Simulation summary

At the r2SCAN+rVV10 level, TlAgCuBr<sub>3</sub> (thallium silver copper bromide) (P2<sub>1</sub>/m) shows a size of the Cu NMR quadrupolar coupling C<sub>Q</sub> of 6.58 MHz and a highest ν<sub>NQR</sub>(Cu) of 3.29 MHz.
According to r2SCAN, SrCdAs<sub>2</sub>O<sub>7</sub> (P-1) has a B/G ratio of 2.10, a longitudinal elastic wave velocity (v<sub>l</sub>) of 4.91 km s⁻¹, a v<sub>t</sub> of 2.65 km s⁻¹, a mean sound velocity v<sub>m</sub> of 2.96 km s⁻¹, a characteristic Debye temperature Θ of 368 K and a lower limit of lattice thermal conductivity of 0.99 W m-1 K-1.
At the r2SCAN level, Pd3BiSe (Imma) shows a first-neighbor distance r(Pd–Se) of 2.50 Å and a first-neighbor distance r(Pd–Bi) of 2.74 Å.
According to r2SCAN, GdInO<sub>3</sub> (gadolinium indium oxide) (Pnma) has a bandgap pressure coefficient α<sub>P</sub> of 41.2 meV/GPa, a calculated bandgap volume deformation potential α<sub>V</sub> of -6.63 eV, a calculated hydrostatic deformation potential of the lowest direct gap (dE/d ln V) of -6.63 eV, a d ln M/d ln V of 0.02 and a hydrostatic bulk modulus of 161 GPa.
According to r2SCAN, intermetallic Ni<sub>2</sub>Rh<sub>5</sub> (I4/mmm) has an average volume per atom of 13 Å3/atom.
According to r2SCAN, intermetallic Ca<sub>6</sub>Zn<sub>2</sub>Sn (Immm) has an avg. Bader charge (Ca) of 1.21 e, an avg. Bader charge (Zn) of -1.82 e and an avg. Bader charge (Sn) of -2.64 e.
At the r2SCAN level, NdMo<sub>2</sub>SbO<sub>9</sub> (C2/c) shows a bulk modulus K of 47 GPa.
At the r2SCAN level, CaPtZnSi<sub>2</sub> (calcium platinum zinc silicide) (I-4m2) shows a formation energy per atom of -0.7 eV/atom.
According to r2SCAN, Ta<sub>4</sub>CoSi (tantalum cobalt silicide) (P4/mcc) has a plasma frequency of 2.39 eV, an RMS Fermi velocity of 2.18 ×10⁵ m/s, a ρ<sub>0λ</sub> product of 21.9 ×10⁻¹⁶ Ω m², a smallest principal plasma frequency of 2.16 eV, a largest principal plasma frequency of 2.79 eV and a figure of merit ρλ along the optimal transport axis of 19.9 ×10⁻¹⁶ Ω m².
According to r2SCAN+rVV10 shifted to the HSE06 gap, CsAgH<sub>2</sub>I<sub>4</sub> (I222) has a direct-transition absorption onset at α = 1 × 10⁴ cm⁻¹ of 4.18 eV, a calculated excess of the optical onset over the energy gap of 0.07 eV, a direct-transition absorption onset at α = 10 × 10⁴ cm⁻¹ of 4.48 eV, an α<sub>dir</sub>(589 nm) of 0.00 per μm and a photovoltaic efficiency limit of a 0.5 μm film from direct optical transitions of 0.0 %.
At the HSE06 level, TlLa(SO<sub>4</sub>)<sub>2</sub> (R-3m) shows a calculated E<sub>g</sub>^dir of 6.80 eV, a calculated E<sub>g</sub> (with SOC) of 6.55 eV and a calculated spin-orbit-corrected direct band-gap energy of 6.58 eV.
At the r2SCAN+U level, KCuPO4·H2O (P21/c) shows a K 3p electron count per atom (filled states) of 6.0, an occupied K 3p band centre relative to the VBM of -11.11 eV, a Cu 3d electron count per atom (filled states) of 9.2, an occupied Cu 3d band centre relative to the VBM of -3.31 eV, a H 1s electron count per atom (filled states) of 0.4 and an occupied H 1s band centre relative to the VBM of -6.50 eV.